Calculated properties

We ran r²SCAN+U on LiNi₃O₄ (Cmmm, #65) (remark: the magnetic order is undecided) and found that its total magnetic moment per atom is 0.12 μB/atom.
When BaCdGe (P6̄m2, #187) is calculated with r2SCAN, the total magnetic moment per atom is 0.00 μB/atom.
We ran r²SCAN+U+rVV10 on NiCrOF5 (Pc) and found that its total magnetic moment per atom is 0.00 μB/atom.
We ran PBE on Zr₅B₄Cl (P3m1, #156) and found that its total magnetic moment per atom is 0.00 μB/atom.